Calculated properties

Within r2SCAN+rVV10, Ca$_{2}$Zn$_{2}$SO$_{3}$ (Pmm2) is found to have a m$_{e}$* of 0.32 m0. Within r2SCAN meta-GGA, Mn$_{2}$Co$_{4}$Ga$_{2}$C (I4/mmm) (remark: doubtful: it relaxed to a cell whose proportions differ from the given one's by over 8%) is found to have a lowest zone-center optical phonon frequency (negative if imaginary) of 99.30 1/cm. Within MACE-MPA-0 (machine-learned potential), titanium-site hafnium (HfTi) in MgTiCu$_{4}$ (F$\bar{4}$3m) (substitution level 1/4) is found to have a ΔE$_{sub}$ of -0.5 eV. Pb substituting for In in InGaSSe (P2/m) (1 in 8) was studied in r2SCAN meta-GGA (remark: doubtful: it includes the strain energy of another functional's geometry), where its ΔE$_{sub}$ equals 1.7 eV. Within optB88-vdW, La$_{6}$Ir$_{2}$PtNi (R3) is found to have a density of states within about 0.4 eV of the Fermi energy of 0.798 states/eV per atom. The (11-20) surface of Ir2CoZn (R3m) (4.0 Å film) was studied in PBEsol+DMFT, where its highest long-lived on-site d-electron moment in the paramagnetic (PM) phase equals 1.348 μB, its largest unscreened (instantaneous) d-shell local moment equals 1.785 μB and its quasiparticle mass enhancement factor m*/m$_{b}$ equals 3.162. The (001) surface of Li3Ba2TaN4 (C2/c) (4.8 Å film) was studied in HSE06 hybrid DFT, where its theoretical minimum direct energy gap equals 1.922 eV. RuPd2Pt6 (Immm) was studied in r2SCAN meta-GGA (remark: doubtful), where its magnetic moment equals 0.0 μB/atom. Within OFR2, AuSnBi (P3m1) is found to have a theoretical energy gap of 0.0 eV. Within SevenNet-0 (machine-learned potential), a neutral tellurium vacancy (VTe) (next to 1 Cd, 2 Pb and 3 Sn) in PbCdSn$_{2}$Te$_{4}$ (P2/m) (32-atom supercell, elemental reference states) is found to have a defect formation energy of 1.1 eV. A neutral scandium vacancy (VSc) in MgSc$_{2}$Br$_{6}$ (C2/m) (27-atom supercell, elemental reference states) was studied in HSE06+D3(BJ) (remark: doubtful: it includes the strain energy of another functional's geometry), where its defect formation energy equals 0.0 eV. a PdNiSb(110) slab (F$\bar{4}$3m) (10.4 Å thick) was studied in DFT-LDA, where its theoretical energy gap equals 0.0 eV. Within r2SCAN meta-GGA, nitrogen-site tin (SnN) in AgNCO (P2$_{1}$/m) (substitution level 1/8) (remark: doubtful: it includes the strain energy of another functional's geometry) is found to have a ΔE$_{sub}$ of 2.5 eV. La$_{2}$Zn$_{6}$SiGe (Amm2) was studied in DFT (PBEsol), where its longitudinal wave velocity of the polycrystalline aggregate equals 4.841 km s⁻¹, its transverse sound velocity v$_{t}$ of the polycrystalline aggregate equals 2.864 km s⁻¹ and its θ$_{D}$ from the mean sound velocity equals 357.5 K. A 2D sheet of InSb$_{3}$S$_{2}$Te$_{4}$ (P1) (2-layer) was studied in optB86b-vdW, where its ionisation energy equals 5.5 eV. Within DFT (PBEsol), a Ba$_{5}$Zn$_{4}$Ga(110) slab (P4/mmm) (11.3 Å thick) is found to have a density of states within about 0.2 eV of the Fermi energy of 0.850 states/eV per atom. Zr$_{3}$Pd$_{4}$SbPAs$_{2}$ (Fmm2) was studied in r2SCAN meta-GGA, where its enthalpy of formation equals -0.8 eV per atom. Within DFT (PBEsol), a neutral oxygen vacancy (VO) in SrSc$_{2}$O$_{4}$ (strontium scandate) (Fd$\bar{3}$m) (supercell of 56 atoms) is found to have a mean radial displacement of the defect's first coordination shell (positive outward) of 0.063 Å and a max. displacement of host atoms of 0.113 Å. stannite copper cadmium germanium selenide was studied in HSE06 hybrid DFT, where its theoretical largest eigenvalue gap in the neighborhood of the Fermi level equals 0.926 eV and its theoretical highest occupied to lowest unoccupied eigenvalue gap equals 0.926 eV. As measured, it has a band gap of 1.29 eV (α, stannite type). a double perovskite Ca$_{2}$CoTeO$_{6}$(010) slab (5.6 Å thick) was studied in rMS-RPBEl, where its magnetic moment equals 0.3 μB/atom. Gallium-site indium (InGa) (site 1 of 2) in Ga$_{3}$Al$_{4}$N$_{7}$ (R$\bar{3}$m) (16.7% In doping) was studied in HSE06 hybrid DFT, where its cell length a equals 2.927 Å, its cell length c equals 50.37 Å, its mean dopant–neighbour distance over the 6 closest atoms equals 2.237 Å and its relative change in volume per atom equals 2.534 %. Ga$_{2}$BAs$_{2}$Sb (Imm2) was studied in HSEsol+SOC, where its theoretical energy gap equals 1.2 eV. Within DFT-LDA, a LaCoC(010) slab (P2$_{1}$/c) (12.5 Å thick) is found to have a density of states within about 0.2 eV of the Fermi energy of 0.529 states/eV per atom. Within r2SCAN meta-GGA, SrVSi$_{2}$O$_{7}$ (P2$_{1}$/m) is found to have a cell length a of 5.308 Å, a b-axis length of 7.031 Å and a cell length c of 7.769 Å. Within HSE06 hybrid DFT, Na substituting for Li in LiInP2O7 (P21) (1 in 6) is found to have a cell length a of 4.954 Å, a b-axis length of 7.111 Å, a cell length c of 8.521 Å, a mean dopant–neighbour distance over the 4 closest atoms of 2.309 Å and a relative change in volume per atom of 0.615 %. Within r2SCAN+D3(BJ), oxygen-site nitrogen (NO) (next to 2 Mg) in MgAc$_{2}$O$_{4}$ (I4/mmm) (substitution level 1/20) is found to have a total spin moment per cell of 1 μB and a largest single-site spin moment (m$_{max}$) of 0.653 μB. Gallium-site silicon (SiGa) in AuGa$_{2}$Se$_{4}$ (P$\bar{4}$2m) (substitution level 1/8) was studied in r2SCAN meta-GGA, where its density of states within about 0.4 eV of the Fermi energy equals 0.417 states/eV per atom. Within DFT-LDA, the (010) face of FeN$_{2}$ (iron pernitride) (Pnnm) (9.1 Å thick) is found to have a work function of 4.7 eV. Within DFT (PBEsol), PbCaZnS3 (Cmcm) is found to have a V/N of 22 A^3/atom. Molybdenum-site lead (PbMo) in MoIr$_{3}$ (P6$_{3}$/mmc) (substitution level 1/6) was studied in OFR2, where its density of states within about 0.4 eV of the Fermi energy equals 0.567 states/eV per atom. Within MN15, CaAg$_{2}$C$_{2}$O$_{6}$ (R$\bar{3}$) is found to have a theoretical largest eigenvalue gap in the neighborhood of the Fermi level of 5.343 eV and a theoretical highest occupied to lowest unoccupied eigenvalue gap of 5.343 eV. The (0001) face of CdO (cadmium monoxide) (P6$_{3}$/mmc) (11.8 Å thick) was studied in DFT (PBEsol), where its ionisation energy equals 5.2 eV.